DFT results

crystal, symmetry, theory, result
HfMoN, "P4/nmm, No. 129", r2SCAN, volumetric mass density 12.16 g/cc; E_hull (compound itself excluded from the hull) 35 meV atom⁻¹; atomisation energy per atom 6.91 eV atom⁻¹; density of states at the Fermi level 0.35 per eV per atom
TiTaN, "P3m1, No. 156", r2SCAN, volumetric mass density 10.52 g/cc; E_hull (compound itself excluded from the hull) 45 meV atom⁻¹; atomisation energy per atom 7.05 eV atom⁻¹; density of states at the Fermi level 0.26 per eV per atom
spinel CdAl2O4, -, r2SCAN, volumetric mass density 5.22 g/cc; E_hull (compound itself excluded from the hull) 28 meV atom⁻¹; atomisation energy per atom 5.49 eV atom⁻¹
Li2AgPS4, "Pmn2_1, No. 31", r2SCAN, volumetric mass density 2.90 g/cc; E_hull (compound itself excluded from the hull) -5 meV atom⁻¹; atomisation energy per atom 3.47 eV atom⁻¹
GeSi2Se6, "C2/c, No. 15", r2SCAN+rVV10, volumetric mass density 4.28 g/cc; E_hull (compound itself excluded from the hull) 54 meV atom⁻¹; atomisation energy per atom 3.70 eV atom⁻¹
Pt7SnGe2, "I4/mmm, No. 139", r2SCAN, volumetric mass density 16.46 g/cc; E_hull (compound itself excluded from the hull) 18 meV atom⁻¹; atomisation energy per atom 5.48 eV atom⁻¹; density of states at the Fermi level 0.33 per eV per atom
Nb2MoRu, "Fm-3m, No. 225", r2SCAN, volumetric mass density 9.82 g/cc; E_hull (compound itself excluded from the hull) -31 meV atom⁻¹; atomisation energy per atom 6.48 eV atom⁻¹; density of states at the Fermi level 0.43 per eV per atom
NiZnAl4, "I4/mcm, No. 140", r2SCAN, volumetric mass density 4.28 g/cc; E_hull (compound itself excluded from the hull) 29 meV atom⁻¹; atomisation energy per atom 3.66 eV atom⁻¹; density of states at the Fermi level 0.30 per eV per atom
La2OSe2, "P2_1/c, No. 14", r2SCAN+rVV10, volumetric mass density 6.13 g/cc; E_hull (compound itself excluded from the hull) 0 meV atom⁻¹; atomisation energy per atom 6.23 eV atom⁻¹
MgZn7O8, "P3m1, No. 156", r2SCAN+rVV10, volumetric mass density 5.41 g/cc; E_hull (compound itself excluded from the hull) 15 meV atom⁻¹; atomisation energy per atom 4.09 eV atom⁻¹
Pd13Ge2, "C2/m, No. 12", r2SCAN, volumetric mass density 11.44 g/cc; E_hull (compound itself excluded from the hull) 50 meV atom⁻¹; atomisation energy per atom 4.27 eV atom⁻¹; density of states at the Fermi level 0.99 per eV per atom
CaNi(CO3)2, R-3, r2SCAN+U, volumetric mass density 3.45 g/cc; E_hull (compound itself excluded from the hull) 3 meV atom⁻¹